Simulation summary

rVV10 predicts that C$_6$N$_6$S$_3$ (P2$_1$, monoclinic) (at a pressure of 2 GPa) has a calculated electronic band gap of 1.01 eV.

r²SCAN+D3(BJ) gives C8H4N2S2 (P21/c) a calculated electronic band gap of 3.09 eV.